tetragonal Li2TlInTe4 in I-4 / r2SCAN+rVV10 / electron effective mass m* 0.47 m0
monoclinic Hg2OCl in C2/c / r2SCAN / electron effective mass m* 0.80 m0
triclinic InCrSbF6 in P1 / r2SCAN+U+rVV10 / electron effective mass m* 1.20 m0
KTlAgBr6 in C2 / r2SCAN+rVV10 / electron effective mass m* 5.10 m0
trigonal LiSnVCl6 in P-31c / r2SCAN+U / electron effective mass m* 32.00 m0
C12H12CdO6 in C2221 / r2SCAN+rVV10 / electron effective mass m* 3.30 m0
orthorhombic CsGdZnSe3 in Cmcm / r2SCAN+rVV10 / electron effective mass m* 4.30 m0
cubic Cs3SbS3 in P213 / r2SCAN+rVV10 / electron effective mass m* 6.00 m0
orthorhombic Sr3As4S9 in Pna21 / r2SCAN / electron effective mass m* 1.40 m0
orthorhombic AgGaTeSe in I212121 / r2SCAN+rVV10 / electron effective mass m* 0.10 m0
Ga2V3O8 in C2/c / r2SCAN+U / electron effective mass m* 6.20 m0
Li4RaP2 in R-3m / r2SCAN / electron effective mass m* 0.43 m0